Calculated properties

We ran r2SCAN meta-GGA on a neutral Ba vacancy in BaCu2Sb2 [I4/mmm] (site 4e at 0 0 0.33, Ba-rich) and found that its ΔEf is 3.80 eV. When neutral Va(O) in ZnAlON [#26] (O-rich conditions) is calculated with r2SCAN meta-GGA, the ΔEf is 6.09 eV.